Relaxed structures from a DFT study of Fe on Si's site at the perfect 60° dislocation in Si (Fd-3m)

They can include metastable forms and reference structures, such as a clean host or a free molecule. Learned potentials proposed many of the starting structures, and made any amorphous part.

The defect in the dipole's cell (FeSi575, charge -2, net moment 4 μB), relaxed in r2SCAN:
576
Lattice="18.2425 -18.9558 -1.0481 21.6862 18.9558 0.6063 0 0 15.3992" pbc="T T T"
Si 23.899 -0.354 -0.187
Si 17.628 -2.759 -0.06
Si 19.839 -16.196 0.009
Si 22.118 -15.387 0.022
Si 20.064 -6.707 0.05
Si 22.276 -5.896 0.049
Si 15.479 -3.6 0.007
Si 22.133 -3.531 -0.035
Si 24.342 -2.694 -0.009
Si 15.489 -15.437 0.064
Si 15.645 -13.086 0.131
Si 22.288 -13.018 0.071
Si 17.852 -12.247 0.087
Si 24.557 -12.246 0.111
Si 17.9 -9.887 0.104
Si 24.609 -9.847 0.109
Si 20.111 -9.071 0.081
Si 13.5 -6.846 0.144
Si 26.864 -6.601 0.124
Si 15.641 -5.955 0.087
Si 11.296 -3.19 0.141
Si 29.132 -3.249 0.147
Si 13.538 -9.166 0.173
Si 26.86 -9.036 0.167
Si 29.115 -5.713 0.201
Si 11.338 -9.906 0.336
Si 10.889 -0.94 0.328
Si 31.572 -2.631 0.388
Si 9.126 -6.159 0.475
Si 38.813 -0.427 0.515
Si 32.313 -0.342 0.527
Si 6.912 -6.807 0.593
Si 9.14 -3.869 0.584
Si 34.565 0.386 0.553
Si 34.952 2.727 0.724
Si 4.985 -2.745 0.753
Si 30.788 3.797 0.902
Si 33.02 6.74 0.877
Si 5.433 -0.407 0.968
Si 7.707 0.315 1.036
Si 1.155 0.418 0.973
Si 30.804 6.088 0.991
Si 8.4 2.627 1.134
Si 28.6 9.838 1.122
Si 28.657 3.015 1.241
Si 10.837 3.299 1.341
Si 10.841 5.756 1.297
Si 26.464 6.736 1.267
Si 13.086 9.073 1.317
Si 26.413 9.072 1.269
Si 24.302 13.063 1.341
Si 29.117 0.74 1.392
Si 24.444 3.588 1.449
Si 17.672 5.914 1.428
Si 24.291 5.934 1.376
Si 13.091 6.646 1.359
Si 19.884 6.712 1.421
Si 19.834 9.074 1.396
Si 15.343 9.867 1.375
Si 22.046 9.88 1.366
Si 22.093 12.238 1.391
Si 15.393 12.259 1.378
Si 17.665 13.021 1.415
Si 24.453 15.417 1.415
Si 15.616 2.728 1.492
Si 22.299 2.751 1.529
Si 17.824 3.549 1.507
Si 17.84 15.386 1.469
Si 20.119 16.19 1.476
Si 13.971 -0.459 1.674
Si 20.549 -0.402 1.719
Si 16.108 0.39 1.661
Si 22.728 0.414 1.712
Si 27.125 -0.315 1.792
Si 18.771 -15.396 1.946
Si 18.766 -3.56 1.88
Si 25.552 -3.49 1.948
Si 14.374 -2.811 1.926
Si 20.951 -2.749 1.867
Si 16.537 -16.24 1.969
Si 18.942 -13.036 2.002
Si 21.178 -12.227 1.997
Si 21.229 -9.86 2.006
Si 16.802 -9.098 2.036
Si 23.465 -9.064 2.024
Si 16.745 -6.743 2.011
Si 23.428 -6.685 1.987
Si 18.93 -5.921 1.967
Si 25.662 -5.869 2.03
Si 12.363 -3.915 2.046
Si 27.792 -2.606 2.018
Si 14.587 -12.269 2.067
Si 14.619 -9.932 2.094
Si 27.978 -9.899 2.112
Si 30.237 -6.602 2.145
Si 12.435 -6.199 2.121
Si 10.237 -9.179 2.299
Si 32.529 -5.883 2.258
Si 32.667 -3.502 2.307
Si 10.229 -6.876 2.362
Si 35.007 -2.767 2.362
Si 31.263 0.674 2.374
Si 5.866 -5.974 2.541
Si 8.122 -2.957 2.544
Si 35.556 -0.444 2.468
Si 37.807 0.377 2.47
Si 5.935 -3.643 2.643
Si 33.976 3.603 2.678
Si 10.842 -0.906 2.774
Si 31.772 2.929 2.776
Si 34.067 5.933 2.774
Si 2.196 -0.396 2.899
Si 4.479 0.414 2.937
Si 8.565 -0.671 2.955
Si 4.96 2.751 2.995
Si 29.718 6.806 2.962
Si 29.697 9.111 3.026
Si 7.302 3.479 3.06
Si 7.425 5.872 3.094
Si 27.56 5.991 3.193
Si 9.71 6.618 3.197
Si 11.966 9.92 3.226
Si 25.322 9.902 3.19
Si 25.349 12.236 3.24
Si 12.142 2.628 3.321
Si 27.661 3.656 3.279
Si 14.279 5.883 3.304
Si 21.004 5.919 3.35
Si 16.514 6.694 3.339
Si 23.189 6.733 3.298
Si 16.479 9.073 3.308
Si 23.136 9.084 3.281
Si 18.717 9.861 3.32
Si 18.772 12.227 3.336
Si 21.009 13.034 3.325
Si 25.548 2.79 3.386
Si 14.387 3.498 3.38
Si 21.165 3.562 3.432
Si 21.189 15.392 3.389
Si 23.43 16.223 3.369
Si 12.681 0.305 3.501
Si 18.984 2.751 3.454
Si 17.22 -0.42 3.627
Si 19.384 0.405 3.614
Si 23.897 -0.387 3.684
Si 26.057 0.48 3.699
Si 22.113 -3.546 3.818
Si 17.638 -2.763 3.795
Si 24.328 -2.731 3.842
Si 19.836 -16.195 3.863
Si 15.488 -15.437 3.908
Si 22.113 -15.384 3.873
Si 22.282 -13.018 3.922
Si 17.852 -12.251 3.937
Si 20.108 -9.078 3.931
Si 20.056 -6.713 3.899
Si 15.644 -5.958 3.942
Si 22.268 -5.912 3.9
Si 15.491 -3.602 3.852
Si 11.22 -3.006 3.856
Si 15.644 -13.083 3.974
Si 24.552 -12.251 3.961
Si 17.897 -9.89 3.955
Si 24.6 -9.858 3.96
Si 26.854 -9.059 4.021
Si 13.516 -6.879 4.048
Si 26.846 -6.635 3.979
Si 29.099 -5.751 4.046
Si 29.087 -3.304 3.998
Si 13.549 -9.19 4.053
Si 11.342 -9.915 4.193
Si 31.527 -2.653 4.213
Si 9.136 -6.105 4.315
Si 32.143 -0.334 4.282
Si 6.922 -6.766 4.438
Si 9.133 -3.805 4.41
Si 38.833 -0.437 4.381
Si 34.463 0.395 4.358
Si 5.013 -2.75 4.618
Si 34.949 2.726 4.57
Si 33.021 6.731 4.735
Si 1.149 0.421 4.824
Si 30.809 3.775 4.772
Si 5.535 -0.421 4.858
Si 30.805 6.073 4.854
Si 7.878 0.292 4.973
Si 8.432 2.632 4.994
Si 28.602 9.879 4.973
Si 26.434 6.827 5.085
Si 26.399 9.142 5.1
Si 10.852 3.306 5.2
Si 10.846 5.76 5.151
Si 24.291 5.945 5.216
Si 13.094 6.646 5.212
Si 13.087 9.071 5.171
Si 19.833 9.075 5.244
Si 15.345 9.859 5.229
Si 22.044 9.89 5.209
Si 15.398 12.247 5.235
Si 22.094 12.246 5.238
Si 24.311 13.053 5.193
Si 15.599 2.728 5.338
Si 28.717 2.956 5.264
Si 24.442 3.591 5.295
Si 17.665 5.912 5.277
Si 19.878 6.711 5.269
Si 17.669 13.011 5.268
Si 17.847 15.373 5.325
Si 24.472 15.412 5.274
Si 20.122 16.184 5.329
Si 22.293 2.758 5.367
Si 17.812 3.544 5.354
Si 13.836 -0.503 5.496
Si 16.001 0.379 5.493
Si 22.695 0.415 5.548
Si 20.536 -0.408 5.557
Si 18.763 -3.567 5.736
Si 20.945 -2.753 5.722
Si 27.235 -0.313 5.677
Si 16.525 -16.238 5.821
Si 18.765 -15.401 5.8
Si 23.422 -6.691 5.842
Si 18.933 -5.926 5.821
Si 12.293 -3.745 5.81
Si 25.542 -3.493 5.806
Si 14.378 -2.813 5.765
Si 18.936 -13.04 5.856
Si 14.601 -12.284 5.924
Si 21.174 -12.232 5.851
Si 21.224 -9.863 5.86
Si 16.806 -9.098 5.889
Si 23.461 -9.071 5.878
Si 16.75 -6.742 5.864
Si 12.39 -6.071 5.938
Si 25.656 -5.875 5.884
Si 27.79 -2.626 5.874
Si 14.635 -9.957 5.956
Si 27.977 -9.902 5.968
Si 30.231 -6.601 6.001
Si 10.242 -9.155 6.142
Si 32.524 -5.877 6.102
Si 32.651 -3.492 6.143
Si 10.223 -6.851 6.203
Si 34.996 -2.764 6.201
Si 35.501 -0.433 6.278
Si 37.777 0.379 6.302
Si 31.383 0.643 6.255
Si 5.883 -5.965 6.403
Si 8.184 -2.954 6.421
Si 29.097 0.874 6.387
Si 5.979 -3.631 6.511
Si 34.009 3.611 6.537
Si 31.818 2.93 6.64
Si 34.08 5.938 6.63
Si 2.181 -0.398 6.733
Si 4.442 0.423 6.749
Si 4.96 2.755 6.838
Si 29.71 6.837 6.805
Si 8.767 -0.727 6.915
Si 7.302 3.491 6.902
Si 7.424 5.879 6.941
Si 29.702 9.138 6.868
Si 27.502 6.16 7.022
Si 9.71 6.62 7.05
Si 27.572 3.878 7.068
Si 23.181 6.757 7.131
Si 23.134 9.102 7.123
Si 11.964 9.92 7.079
Si 25.329 9.902 7.06
Si 25.362 12.24 7.101
Si 12.145 2.597 7.182
Si 25.546 2.806 7.222
Si 14.384 3.488 7.236
Si 14.277 5.875 7.159
Si 21.003 5.922 7.195
Si 16.513 6.688 7.193
Si 16.479 9.066 7.161
Si 18.717 9.856 7.172
Si 18.772 12.221 7.189
Si 21.009 13.027 7.178
Si 21.186 15.384 7.241
Si 23.42 16.22 7.212
Si 18.978 2.753 7.297
Si 21.159 3.563 7.274
Si 17.206 -0.417 7.443
Si 12.747 0.279 7.427
Si 19.376 0.405 7.447
Si 23.812 -0.386 7.512
Si 25.952 0.457 7.495
Si 17.628 -2.758 7.643
Si 19.84 -16.2 7.713
Si 22.119 -15.391 7.725
Si 15.479 -3.599 7.709
Si 22.112 -3.544 7.673
Si 24.32 -2.72 7.697
Si 15.488 -15.442 7.772
Si 15.642 -13.09 7.838
Si 22.285 -13.023 7.774
Si 17.849 -12.252 7.791
Si 24.555 -12.253 7.815
Si 17.895 -9.891 7.809
Si 24.602 -9.858 7.814
Si 20.106 -9.078 7.785
Si 13.502 -6.841 7.845
Si 20.055 -6.714 7.755
Si 26.848 -6.625 7.834
Si 15.643 -5.953 7.789
Si 22.266 -5.91 7.755
Si 11.298 -3.186 7.843
Si 13.543 -9.161 7.875
Si 26.855 -9.052 7.874
Si 29.099 -5.733 7.901
Si 29.092 -3.277 7.866
Si 11.343 -9.894 8.039
Si 10.89 -0.937 8.031
Si 31.544 -2.64 8.063
Si 9.128 -6.152 8.18
Si 38.815 -0.431 8.226
Si 32.237 -0.338 8.173
Si 34.514 0.386 8.232
Si 6.913 -6.796 8.3
Si 9.142 -3.863 8.287
Si 34.951 2.721 8.435
Si 4.987 -2.746 8.454
Si 30.793 3.828 8.595
Si 33.025 6.755 8.578
Si 5.436 -0.409 8.67
Si 7.709 0.314 8.738
Si 1.157 0.413 8.679
Si 30.809 6.114 8.693
Si 29.032 0.916 8.835
Si 8.401 2.627 8.835
Si 28.599 9.851 8.835
Si 28.624 3.168 8.983
Si 10.838 3.299 9.043
Si 10.841 5.756 9
Si 26.428 6.813 8.995
Si 13.086 9.074 9.023
Si 26.396 9.129 8.984
Si 24.305 13.058 9.042
Si 24.408 3.647 9.099
Si 17.672 5.914 9.128
Si 24.267 5.979 9.051
Si 13.091 6.646 9.063
Si 19.884 6.712 9.12
Si 19.835 9.073 9.095
Si 15.344 9.863 9.078
Si 22.046 9.881 9.065
Si 22.095 12.238 9.091
Si 15.394 12.255 9.083
Si 17.667 13.017 9.117
Si 24.456 15.412 9.117
Si 15.614 2.728 9.193
Si 22.281 2.763 9.21
Si 17.822 3.549 9.208
Si 17.841 15.382 9.171
Si 20.121 16.186 9.178
Si 13.971 -0.459 9.377
Si 20.522 -0.4 9.415
Si 16.108 0.389 9.364
Si 22.69 0.425 9.418
Si 27.145 -0.239 9.463
Si 18.771 -15.396 9.648
Si 18.766 -3.56 9.586
Si 14.374 -2.812 9.629
Si 20.951 -2.743 9.578
Si 16.536 -16.242 9.674
Si 18.943 -13.035 9.704
Si 21.179 -12.224 9.699
Si 21.232 -9.855 9.71
Si 16.796 -9.101 9.74
Si 23.468 -9.056 9.728
Si 16.743 -6.747 9.715
Si 23.434 -6.674 9.694
Si 18.927 -5.921 9.673
Si 25.666 -5.845 9.735
Si 12.364 -3.916 9.748
Si 25.558 -3.457 9.662
Si 27.792 -2.548 9.73
Si 14.573 -12.277 9.77
Si 14.611 -9.94 9.798
Si 27.978 -9.895 9.821
Si 12.434 -6.2 9.823
Si 30.23 -6.586 9.856
Si 10.235 -9.179 10.002
Si 32.525 -5.871 9.954
Si 32.654 -3.487 9.996
Si 31.151 0.689 9.977
Si 10.23 -6.877 10.066
Si 34.996 -2.763 10.054
Si 5.865 -5.971 10.248
Si 8.122 -2.955 10.248
Si 35.51 -0.434 10.156
Si 37.779 0.378 10.165
Si 5.935 -3.641 10.347
Si 33.94 3.59 10.376
Si 10.844 -0.905 10.477
Si 31.729 2.904 10.468
Si 34.05 5.918 10.474
Si 2.2 -0.399 10.603
Si 4.481 0.414 10.639
Si 8.566 -0.67 10.658
Si 4.963 2.751 10.697
Si 29.712 6.801 10.671
Si 29.701 9.107 10.733
Si 7.303 3.479 10.763
Si 7.427 5.873 10.797
Si 27.537 6.047 10.901
Si 9.711 6.62 10.902
Si 11.964 9.929 10.93
Si 25.315 9.916 10.917
Si 12.145 2.627 11.023
Si 25.489 2.883 11.01
Si 27.615 3.73 11.002
Si 14.282 5.882 11.007
Si 16.517 6.693 11.043
Si 23.184 6.736 11.001
Si 16.481 9.072 11.011
Si 23.133 9.086 10.984
Si 18.72 9.858 11.022
Si 18.774 12.225 11.037
Si 25.346 12.246 10.955
Si 21.012 13.028 11.029
Si 14.39 3.497 11.083
Si 21.165 3.564 11.131
Si 21.001 5.921 11.051
Si 21.191 15.387 11.092
Si 23.431 16.219 11.07
Si 12.683 0.305 11.203
Si 18.984 2.751 11.153
Si 17.22 -0.424 11.332
Si 19.384 0.404 11.323
Si 26.034 0.635 11.346
Si 23.915 -0.325 11.354
Si 22.146 -3.511 11.527
Si 17.632 -2.77 11.499
Si 19.84 -16.193 11.562
Si 15.476 -15.438 11.604
Si 22.115 -15.379 11.573
Si 22.287 -13.012 11.622
Si 17.852 -12.248 11.637
Si 20.114 -9.066 11.633
Si 20.07 -6.699 11.602
Si 15.629 -5.975 11.644
Si 22.284 -5.882 11.605
Si 15.485 -3.614 11.554
Si 11.219 -3.007 11.557
Si 24.361 -2.66 11.558
Si 15.641 -13.083 11.673
Si 24.555 -12.24 11.662
Si 17.902 -9.885 11.656
Si 24.608 -9.844 11.662
Si 26.858 -9.033 11.725
Si 13.499 -6.908 11.748
Si 26.857 -6.598 11.686
Si 29.103 -3.224 11.728
Si 13.514 -9.229 11.753
Si 29.098 -5.699 11.752
Si 11.302 -9.982 11.89
Si 31.526 -2.625 11.902
Si 32.05 -0.289 11.948
Si 9.135 -6.107 12.017
Si 34.404 0.405 12.044
Si 6.922 -6.771 12.141
Si 9.133 -3.806 12.111
Si 38.821 -0.435 12.072
Si 5.011 -2.747 12.32
Si 34.93 2.727 12.265
Si 32.947 6.644 12.431
Si 1.141 0.423 12.519
Si 30.6 3.559 12.461
Si 30.723 5.909 12.545
Si 5.536 -0.42 12.56
Si 7.879 0.293 12.675
Si 8.434 2.632 12.695
Si 28.602 9.874 12.678
Si 28.498 2.503 12.847
Si 26.436 6.82 12.818
Si 26.401 9.136 12.821
Si 10.854 3.307 12.901
Si 10.848 5.76 12.852
Si 24.289 5.947 12.921
Si 13.096 6.648 12.912
Si 13.088 9.075 12.871
Si 19.834 9.072 12.948
Si 15.344 9.866 12.928
Si 22.047 9.88 12.919
Si 22.095 12.238 12.944
Si 15.394 12.257 12.933
Si 24.308 13.057 12.905
Si 15.605 2.726 13.04
Si 24.441 3.601 12.994
Si 17.669 5.909 12.98
Si 19.882 6.708 12.975
Si 17.667 13.015 12.965
Si 17.84 15.378 13.019
Si 24.47 15.414 12.98
Si 20.117 16.184 13.025
Si 22.296 2.765 13.067
Si 17.82 3.542 13.059
Si 13.838 -0.507 13.198
Fe 27.415 0.129 13.2
Si 16.004 0.376 13.197
Si 20.564 -0.396 13.261
Si 22.729 0.429 13.253
Si 18.771 -3.562 13.435
Si 20.953 -2.742 13.423
Si 16.525 -16.234 13.513
Si 18.767 -15.393 13.495
Si 21.185 -12.212 13.549
Si 23.47 -6.626 13.541
Si 18.935 -5.921 13.52
Si 12.29 -3.755 13.509
Si 25.664 -3.314 13.515
Si 14.374 -2.818 13.464
Si 18.946 -13.03 13.552
Si 14.593 -12.287 13.619
Si 21.245 -9.837 13.558
Si 16.802 -9.097 13.586
Si 23.486 -9.024 13.576
Si 16.751 -6.742 13.563
Si 12.382 -6.083 13.637
Si 25.713 -5.753 13.583
Si 27.95 -2.292 13.605
Si 14.63 -9.961 13.653
Si 27.981 -9.893 13.664
Si 30.232 -6.586 13.695
Si 10.231 -9.18 13.837
Si 32.523 -5.859 13.799
Si 32.652 -3.469 13.841
Si 10.217 -6.871 13.899
Si 34.996 -2.756 13.897
Si 35.482 -0.423 13.96
Si 37.766 0.384 13.99
Si 31.445 0.639 14.022
Si 5.881 -5.965 14.102
Si 8.182 -2.955 14.12
Si 5.978 -3.631 14.21
Si 33.98 3.608 14.228
Si 31.779 2.933 14.329
Si 34.07 5.93 14.324
Si 2.177 -0.394 14.428
Si 4.439 0.426 14.446
Si 29.205 0.417 14.455
Si 4.962 2.757 14.537
Si 29.704 6.786 14.49
Si 8.766 -0.728 14.615
Si 7.303 3.494 14.601
Si 7.426 5.883 14.639
Si 29.697 9.096 14.56
Si 27.604 3.689 14.692
Si 27.535 6.009 14.695
Si 9.711 6.626 14.747
Si 23.14 9.084 14.835
Si 11.966 9.931 14.774
Si 25.331 9.895 14.772
Si 25.363 12.236 14.809
Si 12.147 2.596 14.881
Si 25.52 2.778 14.934
Si 14.386 3.487 14.935
Si 14.278 5.874 14.858
Si 21.01 5.918 14.904
Si 16.513 6.689 14.892
Si 23.195 6.734 14.853
Si 16.478 9.068 14.859
Si 18.715 9.857 14.872
Si 18.769 12.223 14.887
Si 21.006 13.027 14.878
Si 21.181 15.385 14.938
Si 23.415 16.225 14.911
Si 18.991 2.752 15.004
Si 21.175 3.56 14.985
Si 17.218 -0.416 15.145
Si 12.746 0.277 15.126
Si 26.062 0.453 15.119
Si 19.394 0.405 15.15
